Computed values

crystal, space group, system, theory, remark, m_e* [m₀]
Mg5ZnCdSe7, Imm2, -, MS2, -, 0.37
SnHgSe2, Cm, "two-dimensional crystal, 2L", PBE+D3, -, 0.28
LiZnPSe4, I-4, -, DFT-PBEsol, -, 0.99
Ge3SSeTe, Cm, -, DFT (LDA), -, 0.22
NaLiTa2O6, R3, -, DFT-PBEsol, -, 2.43
3R-tungsten(IV) sulfide, -, "two-dimensional crystal, 2L", DFT (LDA), -, 0.31
Cs3BiSbBr9, P3m1, -, DFT-PBEsol, -, 0.36
Bi4SeS5, P21/m, -, DFT-PBEsol, -, 0.42
β-GaS, P63/mmc, "sheet, 2 layers", revPBE+D3(BJ), -, 0.51
Na8Tl2ClF7Br2, Pm, -, DFT-PBEsol, -, 0.73
CdGeHf2Cl12, R-3m, -, rev-vdW-DF2, doubtful, 2.41
La4N3H2F, P2/m, -, DFT-PBE, doubtful, 0.57